Simulation summary

* In$_{2}$Mg$_{29}$Te$_{32}$ [P$\bar{4}$2m]: r2SCAN+rVV10 density 3.92 g/cm³, energy above competing phases 21 meV/atom, cohesive energy 3.15 eV/atom
* ZnSO4 [Cmcm]: a search for surface states (r2SCAN) (remark: may differ on a face or cut of like energy) calculated semilocal surface band gap 4.43 eV
* Cs2MgTe2 [Ibam], (130) surface: r2SCAN surface energy 0.2 J/m²
* NH$_{4}$C$_{2}$HO$_{4}$N$_{6}$ [P2$_{1}$/c]: r2SCAN+rVV10 bulk modulus 26 GPa
* Al$_{15}$Mg$_{4}$Si$_{13}$N$_{35}$ [P3m1]: r2SCAN volume 11 Å³ per atom
* AgInSnSe2S2 [Imma]: r2SCAN electronic permittivity by r2SCAN 8.45
* AlBe$_{2}$Rh [Fm$\bar{3}$m]: RPBE adsorption energy of H by RPBE -0.23 eV
* Ga$_{4}$W (110) surface [Im$\bar{3}$m]: RPBE adsorption energy of H by RPBE -0.21 eV
* TaNi2Te3 [P21/m]: PBEsol shear modulus 18 GPa, Young's modulus 46 GPa
* La3SbP2 [Immm]: r2SCAN+rVV10 density 5.53 g/cm³, energy above competing phases 46 meV/atom, cohesive energy 5.43 eV/atom, states at Fermi level 0.06 per eV per atom
* Zn$_{2}$Cd$_{2}$PSe$_{2}$Br [Pc]: r2SCAN+rVV10 energy of formation -0.6 eV per atom
* WSi2N4 [R3m], C on N's site: a hydrogen-like model (on r2SCAN+rVV10's band mass) (remark: a hydrogen-like estimate) defect's acceptor level by HSE06, above the valence-band top 0.17 eV, defect's deepest level by HSE06, from the nearer band edge 0.17 eV
* MoSnO$_{4}$ (201) surface [P2$_{1}$3]: r2SCAN ionization potential 6.5 eV
* Hg$_{2}$CuPd$_{2}$ [I4/mmm]: r2SCAN volume 17 Å³ per atom
* L12 PbPd$_{3}$ (211) surface: r2SCAN work function 4.4 eV
* Li$_{3}$Cu(C$_{6}$H$_{4}$O$_{3}$N)$_{4}$·4H$_{2}$O [P1]: r2SCAN electronic permittivity by r2SCAN 3.08